Simulation summary

With GLLB-SC, we obtain for an ultrathin sheet of Ge1 S1 a hole eff. mass (directional harmonic avg.) of 0.217 mₑ.
Calculations on rock-salt ScSb with r²SCAN yield an electronic density of states near the Fermi level (within about 0.2 eV) of 0.145 states/eV per atom.